- GaIrYLa (010) surface (#38), 8.3 Å slab: r2SCAN meta-GGA mean nearest-neighbour (NN) spacing 2.679 Å, slab thickness d between the centres of the outermost atoms 6.559 Å, minimum distance between any two atoms 2.521 Å